BeSnSi2As4 in I-4 by r²SCAN → volume 22.3 Å³/atom